First-principles data

Cs₃Mg₂F₇ (I4/mmm, tetragonal) by r2SCAN => formation energy -3.39 eV/atom
Li₄Cu₂Se₃ (I4̄m2, tetragonal) by r2SCANh => formation energy -1.02 eV/atom
Na₂(OH)I (P2₁/m, monoclinic) by PBE => formation energy -1.28 eV/atom
Au3In3Sn4Bi2 (P3m1) by r2SCAN => formation energy -0.10 eV/atom
ScCoSn (Pnma, orthorhombic) by r2SCAN => formation energy -0.45 eV/atom
Ni3O4 (Cmmm) by r2SCANh => formation energy -1.28 eV/atom
NaInSn₂ (C222₁, orthorhombic) by r2SCAN => formation energy -0.21 eV/atom
PdCl₃ (R3̄, rhombohedral) by r2SCAN+rVV10 => formation energy -0.65 eV/atom
cubic perovskite BaSiO3 (Pm-3m) by PBE0 => formation energy -2.58 eV/atom; vs experimental value: BaSiO3 (P212121): formation enthalpy = -1597 kJ/mol (298 K)
ordered Cd₀.₅Zn₀.₅Cl₂ (Cmcm, orthorhombic) by r2SCAN+rVV10 => formation energy -1.40 eV/atom
Li₂CdGe (P3̄m1, trigonal) by r2SCAN => formation energy -0.33 eV/atom
RhTe4 (Ccce) by r2SCAN+rVV10 => formation energy 0.04 eV/atom
KSi2O3F3 (F-43m) by r2SCAN => formation energy -2.98 eV/atom
InBr (Cmcm) by HSEsol => formation energy -0.69 eV/atom; vs experimental value: formation enthalpy = -175.3 kJ/mol (298 K)
CuAs₂P₂Br (P1̄, triclinic) by r2SCAN => formation energy -0.18 eV/atom
SrB₂C₆ (P6/mmm, hexagonal) by LDA => formation energy -0.18 eV/atom